First-principles data

Task: estimate the r²SCAN-D4//ωB97X-D3(BJ) result for the gas-phase ion-pair formation e⁻ + ReO(OMe) → ReO⁻ + OCH3⁺ (rearranged) + e⁻ (remark: not checked against measurements).
Answer: reaction threshold energy from thermochemistry at 0 K 10.60 eV

Q: What does optB88-vdW//rev-vdW-DF2 give for the reaction Al(C2H5)F2* → Al(C2H5)F* + F* on Al-terminated Al3Ti(110) (remark: this method puts whole depositions too far uphill)?
A: The energy change of the surface reaction, each species adsorbed on its own is 0.49 eV.